First-principles data

| Compound | Symmetry | Case | Functional | Result |
|---|---|---|---|---|
| zinc-blende SiC | - | bismuth incorporated on the carbon sublattice (Bi_C) | HSE06 | d_min(Bi–Si), q = +2 2.35 Å; off-center displacement of Bi (charge state +2) 0.04 Å; d_min(Bi–Si), q = +1 2.34 Å; off-center displacement of Bi (charge state +1) 0.00 Å |
| tetragonal GeSi3 | P-4m2, No. 115 | bismuth incorporated on the germanium sublattice (Bi_Ge), chemically ordered alloy | HSE06 | d_min(Bi–Si), q = +1 2.60 Å; off-center displacement of Bi (charge state +1) 0.01 Å; d_min(Bi–Si), q = 0 2.63 Å; off-center displacement of Bi (charge state 0) 0.05 Å |